Calculated properties

HfZrCN (R3m, no. 160), sodium incorporated on the hafnium sublattice, 1 in 7 / PET-OMat-S (machine-learned potential) / ΔE_sub: 4.02 eV